formula & space group & case & method & remark & result & expt. \\
\hline
GaS & - & Fe substituting for Ga in a sheet, 1 in 18 & GGA-PBE & doubtful & ionisation energy 5.62 eV & - \\
Hf$_{2}$Zr$_{3}$O$_{10}$ & I4/mmm & point defect N$_{O}$ (site 3 of 3), 10% N doping & r²SCAN & - & net μ$_{spin}$ per cell 1 μ_B; largest atomic spin magnetic moment 0.467 μ_B & - \\
Hf$_{3}$Nb$_{5}$N$_{8}$ & Pmm2 & point defect As$_{N}$ (site 2 of 4), on 1 of 16 sublattice sites & GGA-PBEsol & doubtful & ΔE$_{sub}$ 5.48 eV & - \\
L12 Fe$_{3}$Ni(111) surface & - & 4.1 Å slab & revPBE & - & DOS within ~0.2 eV of E$_{F}$ 1.084 states/eV per atom; spin polarization near E$_{F}$ -73.25 %; largest atomic spin magnetic moment 2.736 μ_B & - \\
PbSi$_{2}$Ge$_{3}$(100) surface & I-4m2 & 4.1 Å slab & GGA-PBE & - & mean nearest-neighbor separation 2.552 Å; separation of the film's two opposite outermost atomic planes 3.488 Å; minimum interatomic distance 2.408 Å & - \\
vacancy-ordered double perovskite Rb$_{2}$PdCl$_{6}$(111) surface & - & 17.1 Å slab & vdW-DF & - & ionisation energy 6.53 eV & - \\
CsHg$_{2}$ & Fd-3m & point defect Ba$_{Cs}$, on 1 of 8 sublattice sites & PET-OMAD-S (machine-learned potential) & - & ΔE$_{sub}$ -0.45 eV & - \\
InBiGaAlSb$_{4}$(100) surface & I-4 & 6.4 Å slab & GGA-PBEsol & - & mean nearest-neighbor separation 2.703 Å; separation of the film's two opposite outermost atomic planes 6.134 Å; minimum interatomic distance 2.643 Å & - \\
In3GaSb4 & Cm & (010) surface, 9.2 Å film & vdW-DF-cx & doubtful: it includes the strain energy of another functional's geometry & surface energy σ 0.50 J m-2 & - \\
Al$_{5}$As$_{4}$Sb(100) surface & I-4m2 & 6.1 Å slab & GGA-PBEsol & - & mean nearest-neighbor separation 2.477 Å; separation of the film's two opposite outermost atomic planes 4.891 Å; minimum interatomic distance 2.449 Å & - \\
Ta$_{2}$O$_{5}$(010) surface & Cmmm & 6.6 Å slab & GGA-PBEsol & - & conduction band minimum below the vacuum level 4.07 eV & Ta2O5 (phase not stated): electron affinity 3.2 eV \\
ZrSnTe$_{4}$ & - & two-dimensional crystal & GGA-PBEsol & - & DOS within ~0.4 eV of E$_{F}$ 0.449 states/eV per atom & - \\
tetragonal ZrO$_{2}$(100) surface & - & 5.3 Å slab & HSE06@PBE & - & conduction band minimum below the vacuum level 1.39 eV & ZrO2 (phase not stated): electron affinity 2.4 eV \\
HfMoAs$_{2}$ & Imm2 & point defect Se$_{As}$ (next to 2 Hf and 4 Mo), on 1 of 18 sublattice sites & GGA-PBE & doubtful: the average over energy may be far from the value at the Fermi level itself, and can even change the other way & DOS within ~0.4 eV of E$_{F}$ 0.278 states/eV per atom & - \\
FeNbSe$_{4}$ & Cm & - & PBE+D3(BJ) & - & a 12.63 Å; b lattice parameter 3.376 Å; c-axis length 5.571 Å; theoretical density 6.568 g/cm³; mean nearest-neighbor separation 2.439 Å; cell angle beta (conventional cell) 98.46 degrees & - \\
HfSn$_{3}$S$_{4}$Se$_{4}$ & Pm & two-dimensional crystal, 1L & PBE+D3(BJ) & doubtful & conduction band minimum below the vacuum level 5.68 eV & - \\
CuI & P3m1 & two-dimensional crystal, 2-layer & PBE+D3(BJ) & - & effective mass of electrons 0.30 m₀ & - \\
hcp Au(10-10) surface & - & 10.1 Å slab & r²SCAN & doubtful: it includes the strain energy of another functional's geometry & surface energy σ 0.81 J m-2 & Au (Fm-3m): mean surface energy 1.41 J/m² (near melting point) \\
Ga2AlAs3 & Imm2 & (010) surface, 12.1 Å film & GGA-PBEsol & - & ionisation energy 5.12 eV & - \\
FeCoNi & Imm2 & - & GGA-PBE & - & DOS within ~0.2 eV of E$_{F}$ 1.107 states/eV per atom; mean Fermi velocity ⟨v$_{F}$⟩ 2.477 10⁵ m/s; spin polarization near E$_{F}$ -69.31 %; largest atomic spin magnetic moment 2.506 μ_B & - \\
FeCo2Pd3 & Cm & - & EAM (force field) & - & bulk modulus 175 GPa & - \\
CdSnF$_{6}$ & R-3 & point defect Sb$_{Sn}$, on 1 of 4 sublattice sites & PBEsol+D3 & - & calculated largest energy gap near the Fermi level 2.717 eV; calculated E$_{LUMO}$ − E$_{HOMO}$ 0.000 eV & - \\
D011 NiAl$_{3}$ & - & - & optB88-vdW & doubtful: it includes the strain energy of another functional's geometry & formation energy from the elements -0.41 eV/atom & formation enthalpy -150.6 kJ/mol (orthorhombic, 298 K) \\
TiMoGe2Si2 & F222 & (110) surface, 8.4 Å film & r²SCAN & doubtful: it includes the strain energy of another functional's geometry & surface energy σ 2.00 J m-2 & - \\
In$_{2}$SeS & R3m & - & PBE+D3(BJ) & - & a 3.960 Å; c-axis length 24.51 Å & - \\
monoclinic HfO$_{2}$(001) surface & - & 5.3 Å slab & r²SCAN & doubtful: it includes the strain energy of another functional's geometry & surface energy σ 1.45 J m-2 & - \\
InGaNAs & P3m1 & - & PET-MAD-S 1.6 (machine-learned potential) & without LO-TO splitting & highest Γ-point phonon frequency 504 cm-1 & - \\
AlTaO$_{4}$ & Cmc2$_{1}$ & - & HSE & - & calculated electronic band gap 4.91 eV & - \\
CsKAgSbCl$_{6}$ & F-43m & - & GGA-PBEsol & - & effective mass of electrons 0.35 m₀ & - \\
Sc2MnSe4 & I41/amd & - & GGA-PBE & - & a 7.886 Å; c-axis length 11.13 Å & - \\
Mg$_{2}$Zr$_{3}$O$_{8}$ & P6$_{3}$mc & point defect Mg$_{Zr}^{0}$, supercell of 26 atoms & r²SCAN & - & net μ$_{spin}$ per cell 2 μ_B; largest atomic spin magnetic moment 0.674 μ_B & - \\
Hf$_{3}$Si$_{3}$N$_{8}$ & R3 & point defect C$_{N}$ (next to 2 Si), on 1 of 16 sublattice sites & HSE06@PBE & - & calculated largest energy gap near the Fermi level 1.722 eV; calculated E$_{LUMO}$ − E$_{HOMO}$ 1.417 eV; net μ$_{spin}$ per cell 1 μ_B; largest atomic spin magnetic moment 0.177 μ_B & - \\